compound  symmetry  case  theory  surface energy σ [J m⁻²]
LuFe4Ge2  Pnnm  (010) surface  r2SCAN  1.9
MgSi (magnesium silicide)  P2_1/m  (1 0 1) surface  r2SCAN  0.8
HfZr intermetallic  P-6m2  (10-13) surface  r2SCAN  2.0
Ba4Mg(CN2)4F2  P21/c  (10-1) surface  r2SCAN  0.7